DFT results

* ZrCuIn in Cmcm, No. 63: r2SCAN closest Zr–Cu contact distance 2.73 angstrom, closest Cu–In contact distance 2.77 angstrom